DFT results

With CCSD(T)//PBE0-D3(BJ), we obtain for the gas-phase reaction Si(CH3)3(OH) → Si(CH2)(CH3)2 + H2O (remark: the same calculation in ωB97M-V missed its lab check on main-group barriers; the saddle lies below the separated products) an activation enthalpy at 298 K (one step) of 305.2 kJ/mol.